Calculated properties

wurtzite AlN (P63mc), Sc on Al's site next to interstitial N, charge +2, spin 1/2, about Cs symmetry by PBEsol on HSE06 geometries => net spin on all the Al atoms 0.08 electrons, net spin on all the N atoms 0.89 electrons, net spin on all the Sc atoms 0.03 electrons
α-Al2O3 (R-3c), C on Al's site next to C on Al's site, charge +3, spin 1/2, about C1 symmetry by PBEsol on HSE06 geometries => net spin on all the Al atoms -0.01 electrons, net spin on all the C atoms 0.00 electrons, net spin on all the O atoms 1.01 electrons